Computed values

a-GaZnO (Ga:Zn = 2:1), O atom (bonded to 3 Ga at 1.88 to 1.94 Å), undefected host, quenched structure no. 2
functional: HSE06 on r2SCAN geometries
remark: such values missed their lab check; a learned potential made the glass
quadrupole coupling C_Q of ¹⁷O: 6.25 MHz

β-ZrF4(100) decorated with a single ZrF4 unit, reaction Zr* + 4 F* + pyridine(g) → ZrF4(py)(g) (py = pyridine) at the added Zr atom (originally bonded to 6 F), 1.54 nm² surface cell
functional: RPBE//r2SCAN+rVV10
remark: not checked against measurements
overall reaction energy per atom removed: -0.85 eV

interstitial molecular O2 in amorphous indium gallium oxide (In:Ga = 2:1), site beside a cavity, triplet O2 when q = 0, no metal–O bond at either end
functional: HSE
remark: a learned potential made the glass; not checked against measurements, and a related check on crystals missed; one site in one model
transition level below conduction band (0/-1): 0.08 eV

CCO adsorbed on Rh(211) with an O precoverage of 16.9 nm⁻², surface cell area 1.07 nm²
functional: rev-vdW-DF2
remark: this method missed its lab check on clean surfaces; the surface itself rearranges; the layer rearranges into a lower form than its reference; may include a further rebuilding of the surface; the layer is metastable
formation energy (against CH4(g), H2O(g) and H2(g)): 3.49 eV
change in adsorption energy from the clean surface (positive if weaker): 1.02 eV

the gas-phase dissociation MnF3 → MnF2 + F
functional: PBE0-D3(BJ)//ωB97X-D3(BJ)
remark: not checked against measurements
bond dissociation energy at 0 K: 3.10 eV

aqueous oxidation of the Si-Si bond of SiF2-Si on an edge of a ten-atom cage cut from silicon and capped with H, as on a (100) face (a cluster model of silicon) by peracetic acid, explicit solvation by 3 extra waters, 1 molar etchant, oxidation in more than one elementary step
functional: LC-ωPBE-D3(BJ)/SMD//B3LYP-D4
remark: this method missed its lab check; the change with temperature is unreliable
log10 of the Eyring rate per bond in s⁻¹ (80 °C, 1 mol/L of etchant): 1.2

NH2/NH-terminated amorphous Si3N4 (4.3 NH2/nm², 4.3 NH/nm²), reaction N-H* + Hf(NEtMe)4 → N-Hf(NEtMe)3* + HNEtMe (Hf(NEtMe)4 = tetrakis(ethylmethylamido)hafnium) at a full inhibitor layer of acetylacetone (enol) (bound by Hacac + NH2* → C5H7O2* + NH3; 3.4 per nm²), less one molecule per cell,, 1.16 nm² supercell
functional: optB88-vdW//r2SCAN+rVV10
remark: not checked against measurements; from a constrained structure, not a true saddle; its edge-sharing tetrahedra may be unusually reactive; one patch of a glass that a learned potential made; the slab has a lower form
transition-state energy (relative to the separated reactants): 1.12 eV
shift of the transition-state energy by the inhibitor (inhibited less uninhibited surface, each at its best site): 2.07 eV

bare buckled-dimer Ge(100), p(2×2) cell, following bromine adsorption to 7.8 × 10¹⁴ cm⁻², removal of one surface atom as GeBr4(g), 1.28 nm² surface cell
functional: RPBE//r2SCAN+rVV10
remark: not checked against measurements; a rebuilt layer, which a real surface needn't reach; an upper bound
removal energy (at the easiest site found, with any ligands taken from the surface): 0.64 eV